WC run on Mg3N4PbSr (space group Cm) finished: calculated band gap = 0.24 eV
PET-OMat-S (machine-learned potential) run on HgMg4Se5 (space group I4/mmm) finished: bulk modulus = 57 GPa
DFT (PBEsol) run on Sc5AlB2N8 (space group P3m1), at 3 GPa finished: calculated band gap = 2.00 eV
rev-vdW-DF2 run on HfTiSSe2Te (space group Pm), +2.25% shear strain between [001] and [010] finished: shear stress = 0.839 GPa
r2SCAN meta-GGA run on Ba2LaNbO6 (space group C2/m), +4.5% shear strain between [010] and [100] (remark: doubtful) finished: hole mass (harmonic mean over directions) = 1.968 m_e
r2SCAN meta-GGA run on Lu3As2Se (space group P-3m1), on the lattice of Sc3As2Se finished: density of states within about 0.2 eV of the Fermi level = 0.208 states/eV per atom
DFT (PBEsol) run on Cd2SSe (space group I4_1/amd) finished: formation energy = -0.49 eV per atom
MS1 run on HfO6Pb2Zr (space group Fm-3m) (remark: doubtful: it includes the strain energy of another functional's geometry) finished: formation energy = -2.54 eV per atom
HSE06 hybrid DFT run on FePtO4 (space group Imm2) (remark: doubtful) finished: calculated smallest direct gap = 1.492 eV
HSE06 hybrid DFT run on Ca2Ni2O5 (space group P4/mmm), biaxial ε∥ = +2.4%, (110) plane finished: volume = 11.3 Å³ per atom
rMS-RPBEl run on antifluorite Mg2Ge (space group Fm-3m) finished: volume = 22.2 Å³ per atom
HSE06 hybrid DFT run on Cd2InRh3 (space group P4/mmm) finished: bulk modulus = 156 GPa
r2SCAN meta-GGA run on AlGa3Te6 (space group R-3) finished: volume = 27.8 Å³ per atom
DFT (PBEsol) run on copper cadmium germanium sulfide (space group Ama2) finished: formation energy = -0.35 eV per atom
DFT (PBEsol) run on Hg2Mg4S5Se (space group P3m1) finished: electron effective mass = 0.10 electron masses
r2SCAN+D3(BJ) run on Ga8Se5Te3 (space group P3m1), biaxial ε∥ = +4.5%, (0001) plane (remark: doubtful: the gap is so narrow that the bands may be crossed or inverted) finished: calculated band gap = 0.14 eV
r2SCAN+SOC run on RhTiV (space group P2/c), +3% (001) biaxial strain, out-of-plane dimension fixed finished: density of states within about 0.4 eV of the Fermi level = 1.028 states/eV per atom
WC run on CaCr2O8Sr (space group I-4m2) (remark: doubtful: it includes the strain energy of another functional's geometry) finished: formation energy = -2.42 eV per atom
PET-OMAD-S (machine-learned potential) run on Ag4Ga3InSr2 (space group P-4m2) (remark: without LO-TO splitting) finished: highest zone-center phonon = 188 cm⁻¹
optB88-vdW run on CdInLiSe3 (space group Cm), +3% (010) biaxial strain, out-of-plane dimension fixed finished: calculated band gap = 0.87 eV
PBEsol+DMFT run on CoS2Ta (space group P2_1/c), at 6 GPa finished: largest lasting moment of a d shell in the paramagnet = 0.329 μB, largest instantaneous moment of a d shell = 1.444 μB, mass enhancement of the quasiparticles = 1.443
DFT (PBEsol) run on PdRu3Sc4 (space group I4/mmm) finished: formation energy = -0.66 eV per atom
DFT (PBEsol) run on Pd9NiSn2 (space group P4/mmm) finished: volume = 15.0 Å³ per atom
r2SCAN meta-GGA run on trimanganese silicide (space group P6_3/mmc) (remark: not the ground state) finished: magnetic moment = 2.41 μB per atom